DFT results

## the reaction Mo(NH)Br3* → Mo(NH)Br2* + Br* on Mo/N-terminated β-Mo2N(001)
harmonic transition-state theory on rev-vdW-DF2 results
remark: this method missed its lab check on barriers; the program warned about an electronic state
log10 of the rate constant of the forward reaction in s⁻¹ at 200 °C: 10.1
log10 of the rate constant of the forward reaction in s⁻¹ at 300 °C: 10.6
log10 of the rate constant of the forward reaction in s⁻¹ at 400 °C: 10.9
log10 kb (s⁻¹ per site, unit coverages) at 300 °C: 10.3

## gas-phase reaction [HfCl4]2 → 2 HfCl4
ωB97M-V//PBE0-D3(BJ) results
remark: not checked against measurements
dissociation enthalpy at 298 K: 37.5 kJ/mol
ΔGr at 298 K and 1 bar: -8 kJ/mol
ΔGr at 500 K and 1 bar: -42 kJ/mol
ΔGr at 700 K and 1 bar: -76 kJ/mol

## bare Mo(110), reaction Hf(NMe2)4 → C8H23HfN4* + H* (by C-H scission; Hf(NMe2)4 = tetrakis(dimethylamido)hafnium) at a full inhibitor layer of butanal (bound by butanal → C4H7O* + ½ H2; 5.9 per nm²), less one molecule per cell,, 1.54 nm² cell
r2SCAN+rVV10 results
C–H distance between the reacting atoms in the transition state: 1.84 Å
H–Mo distance between the reacting atoms in the transition state: 2.05 Å
C–Mo distance between the reacting atoms in the transition state: 3.76 Å

## gas-phase dissociative ionization e⁻ + Zr(NMe2)2 → Zr(NMe2)⁺ (rearranged) + NMe2 + 2 e⁻
B2GP-PLYP-D3(BJ)//ωB97X-D3(BJ) results
remark: not checked against measurements; a ground state's spin is unsure
thermodynamic threshold (T = 0 K): 9.52 eV

## gas-phase reaction [Zn(SiH3)2]2 → 2 Zn(SiH3)2
a collision-limit estimate on CCSD(T)//PBE0-D3(BJ) results
remark: not checked against measurements
upper-limit estimate of log10(k∞ / s⁻¹) at T = 200 °C: 12.2
upper-limit estimate of log10(k∞ / s⁻¹) at T = 300 °C: 13.0

## 4H-SiC, Be dopant on a C site, at the k site of the C sublattice, magnetization 0 μB (charge state +2) and 1 μB (charge state +1), metastable geometry in charge state +1
r²SCAN results
remark: it has rearranged away from the named sites; one charge is never the lowest (negative U); this method missed its lab check
double donor level (+/2+) above Ev: 1.01 eV
double donor level (+/2+) below Ec: 1.60 eV

## gas-phase ion-pair formation e⁻ + AuMe(PH3) → AuMe⁻ + PH3⁺ + e⁻
CCSD(T)//ωB97X-D3(BJ) results
remark: not checked against measurements
thermodynamic threshold (T = 0 K): 10.62 eV

## the product complex of the gas-phase reaction Al(CH3CH(CH3)O)(CH3)2 + Si(OH)(OSiH3)3 → Al(OSi(OSiH3)3)(CH3)2 + CH3CH(CH3)OH, singlet; second reactant: a molecular model of a lone silanol; surface modeled: silica
ωB97X-D3(BJ) results
separation of the hydrogen and oxygen atoms between which the reaction forms a bond: 0.98 Å
Mayer bond index of the H-O bond that the reaction creates: 0.88

## m-Hf0.5Zr0.5O2 (P21/c), lattice-matched to the polar phase's (111) plane under +2% biaxial strain, own minimum-energy orientation, cation disorder from a single Hf16Zr16O64 SQS
r2SCAN+rVV10 results
remark: not checked against measurements
min(apc, bpc, cpc): 4.953 Å
intermediate edge length of the pseudocubic cell: 5.111 Å
long-axis lattice parameter of the pseudocubic cell: 5.321 Å

## amorphous oxide with a metal composition of In:Ga:Zn = 3:2:1, O atom (bonded to 1 In and 2 Ga; 3.80 Å from the defect) at interstitial H (charge +1; as a hydroxyl; nearest metals Ga at 2.4 Å, In at 2.6 Å, In at 2.9 Å, In at 2.9 Å and In at 3.1 Å)
HSE06 on r2SCAN geometries results
remark: such values missed their lab check; a learned potential made the glass; includes a lasting rearrangement of the glass; the sign means little, as η is near 1
C_Q (e²qQ/h) of ¹⁷O: 6.03 MHz

## polar orthorhombic Hf0.5Zr0.5O2 (space group 29) with cation-site Sc at 6.25% and compensating O vacancies on 1.56% of the O sublattice, uniform cation-plane-crossing switching path through Pbcm (oxygen crosses), (001) film, ε_biax = +3%, one quasirandom Hf15Zr15Sc2O63 cell
LDA results
remark: the same calculation in r2SCAN+rVV10 missed its lab check; real films switch at far lower fields
forward-switching intrinsic Ec, from the steepest gradient of the energy–polarization path: 15.6 MV/cm
intrinsic switching field from the maximum slope of the energy path, backward: 15.2 MV/cm

## bare Ru(0001) surface, reaction HfCl4 → HfCl3* + Cl* at a full inhibitor layer of 3-hexyne (bound by hexyne → C6H9* + ½ H2; 3.2 per nm²), lateral cell area 1.57 nm², under 10 Pa of gas
transition-state theory on rev-vdW-DF2//r2SCAN+rVV10 results
remark: not checked against measurements; an unconfirmed saddle; the product can fall back, so it assumes a further step that takes 1 s; with estimated vibrations
common logarithm of the net per-site reaction rate in s⁻¹ at 150 °C, competition from other reactions ignored: -19.6
common logarithm of the net per-site reaction rate in s⁻¹ at 250 °C, competition from other reactions ignored: -18.4
common logarithm of the net per-site reaction rate in s⁻¹ at 350 °C, competition from other reactions ignored: -17.5

## amorphous HfO2 with 6.7 OH per nm², C atom (bonded to 3 H and Al; C-Al 1.95 Å) of intact adsorbed AlMe2Cl, coverage 0.84 per nm²
r2SCAN ΔSCF on r2SCAN+rVV10 geometries results
remark: not checked against measurements; one small patch, and a learned potential made the glass
ΔEB(C 1s) relative to gaseous Me2AlCl (reference C bound to 3 H and Al): -2.46 eV
initial-state part of the C 1s shift (relative to C bonded to 3 H and Al in gaseous AlMe2Cl): -1.63 eV
final-state (screening) part of the C 1s shift (relative to C bonded to 3 H and Al in gaseous AlMe2Cl): -0.83 eV

## all-amorphous HfO2-on-In2O3 stack, In atom (bonded to 5 O at 2.05 to 2.26 Å; 2.8 Å from the defect's centre; 2.4 Å into the amorphous In2O3 from the interface) at an O vacancy with added NH (charge +4; 1.3 Å into the amorphous In2O3 from the interface) in a stack
HSE06 results
remark: one small model of the interface; includes a wider rearrangement of the stack; atoms move off their sites; the passivant doesn't stay bonded at the defect
net charge on In from ground-state IAO population analysis: 1.25 e

## (3 NH2 + 1 NH3) per 4 top Al atoms on AlN(0001), reaction N-H* + Ru(EtCp)(dmpd) → N-Ru(dmpd)* + EtCpH (Ru(EtCp)(dmpd) = (2,4-dimethylpentadienyl)(ethylcyclopentadienyl)ruthenium), lateral cell area: 1.00 nm²
r2SCAN+rVV10 results
remark: crowded by its periodic images; the polar slab has an unscreened field
QTAIM charge of the reacting N atom at the transition state: -1.26 e
QTAIM charge of the reacting H atom at the transition state: 0.05 e
QTAIM charge of the reacting Ru atom at the transition state: 0.86 e

## bond scission in a free Ru(CO)(PF3) molecule to form Ru(CO) and PF3
B2GP-PLYP-D3(BJ)//ωB97X-D3(BJ) results
remark: not checked against measurements; a ground state's spin is unsure
bond dissociation energy (BDE) at 0 K: 2.00 eV